ZrSiTe–ML WS2 interface by r2SCAN+rVV10 => unrelaxed work of separation 0.287 J/m², spacing 3.523 Å, work function of the contact 4.885 eV, change of vacuum level on adding the sheet 0.058 eV
AlAsSb (Sb content 50%)/Al0.875Ga0.125As0.6875Sb0.3125 heterojunction, (001) orientation, at the in-plane lattice constant of InP by HSE06+SOC => electron barrier from the first layer into the second -0.068 eV, hole barrier from the first layer into the second 0.023 eV, calculated first layer's gap 1.566 eV, calculated second layer's gap 1.521 eV